Relaxed structures from a DFT study of the reaction CCO* → C2* + O* on Rh(211) precovered with 3.7 CHC per nm²

They can include metastable forms and reference structures, such as a clean host or a free molecule. Learned potentials proposed many of the starting structures, and made any amorphous part.

A slab (C8H4Rh72), relaxed in rev-vdW-DF2 with the first 36 atoms held:
84
Lattice="10.4379 0 0 -2.0876 10.227 0 0 0 25" pbc="T T F"
Rh 9.394 0.852 6
Rh 7.307 2.557 6
Rh 5.219 4.261 6
Rh 3.131 5.966 6
Rh 1.044 7.67 6
Rh -1.044 9.375 6
Rh 3.479 0 6.778
Rh 1.392 1.704 6.778
Rh -0.696 3.409 6.778
Rh 7.654 5.114 6.778
Rh 5.567 6.818 6.778
Rh 3.479 8.523 6.778
Rh 5.915 0.852 7.556
Rh 3.827 2.557 7.556
Rh 1.74 4.261 7.556
Rh -0.348 5.966 7.556
Rh 8.002 7.67 7.556
Rh 5.915 9.375 7.556
Rh 0 0 8.334
Rh 8.35 1.704 8.334
Rh 6.263 3.409 8.334
Rh 4.175 5.114 8.334
Rh 2.088 6.818 8.334
Rh 0 8.523 8.334
Rh 2.436 0.852 9.112
Rh 0.348 2.557 9.112
Rh 8.698 4.261 9.112
Rh 6.611 5.966 9.112
Rh 4.523 7.67 9.112
Rh 2.436 9.375 9.112
Rh 6.959 0 9.89
Rh 4.871 1.704 9.89
Rh 2.783 3.409 9.89
Rh 0.696 5.114 9.89
Rh -1.392 6.818 9.89
Rh 6.959 8.523 9.89
Rh 9.379 0.858 10.613
Rh 7.307 2.557 10.638
Rh 5.233 4.244 10.613
Rh 3.134 5.944 10.615
Rh 1.029 7.65 10.616
Rh -1.063 9.367 10.618
Rh 1.383 1.688 11.417
Rh 9.732 3.401 11.406
Rh 7.64 5.111 11.413
Rh 5.55 6.807 11.447
Rh 3.473 8.497 11.444
Rh 1.384 10.208 11.425
Rh 5.921 0.852 12.181
Rh 3.851 2.541 12.175
Rh 1.731 4.253 12.178
Rh -0.363 5.96 12.203
Rh 7.982 7.676 12.216
Rh 5.906 9.394 12.181
Rh 10.397 0.026 12.994
Rh 8.369 1.715 13.011
Rh 6.278 3.408 13.034
Rh 4.21 5.047 12.99
Rh 2.101 6.788 13.028
Rh -0.006 8.526 13.02
Rh 0.308 2.602 13.712
Rh 8.69 4.249 13.704
Rh 6.678 5.93 13.72
Rh 2.393 0.847 13.867
Rh 2.41 9.361 13.886
Rh 4.48 7.541 14.019
Rh 4.822 1.668 14.409
Rh 6.955 0.075 14.491
Rh 2.731 3.363 14.453
C 3.366 6 14.514
C 1.23 7.878 14.492
C -0.95 9.684 14.494
Rh 0.746 5.158 14.619
Rh -1.345 6.917 14.635
Rh 7.003 8.559 14.596
C 2.687 5.163 15.422
C 0.553 7.043 15.429
C -1.584 8.837 15.432
C 5.141 8.51 15.537
C 5.801 9.474 16.184
H 2.834 5.219 16.511
H 0.677 7.175 16.516
H -1.474 8.981 16.517
H 6.085 9.835 17.167
